DFT results

[mBJ] monoclinic LuScSi2O7 in C2: electron effective mass m* = 5.39 m_0
[GGA-PBE] rhombohedral Pb6GaBi in R-3m: electronic density of states near the Fermi level (within about 0.2 eV) = 0.625 states/eV per atom
[GGA-PBE] trigonal GaVC2 in P3m1: electronic density of states near the Fermi level (within about 0.2 eV) = 0.278 states/eV per atom
[GGA-PBE] rhombohedral YAl3O6 in R3: volume per atom = 10 Å³ per atom